Simulation summary

formula  system  functional  remark  reaction energy relative to the bare film per pair of charges added to the surfaces, with uptake of H2O (negative if favorable) [eV]
isolated slab with 6 metal-atom layers built from bulk ferroelectric Pca21 Hf0.5Zr0.5O2 in the (001) orientation  polar axis c, Hf and Zr in alternate planes, with 2 × (OH⁻ added on the positive face and H⁺ added on the negative face) per 26 Å² cell, faces named by its polarization as cut  LDA on r2SCAN+rVV10 geometries  not checked against measurements; the film left that phase as it relaxed, and what it became depends on the search; rough, as the bare film leaves this phase  -2.508